We ran DD-PBE0 on HSE06 geometries on La on Al's site next to La on Al's site in α-Al2O3 [R-3c] (charge +1, spin 1/2, about C1 symmetry, nucleus: La with 10 O at 2.11 to 3.05 Å, part of the defect, 2.64 Å from the atom with the most spin) (remark: the isotropic part lacks core polarization) and found that its isotropic hyperfine constant a_iso of ¹³⁹La is -31.9 MHz and its anisotropic HF constant b of ¹³⁹La (defined by A∥ = a + 2b) is 4.23 MHz.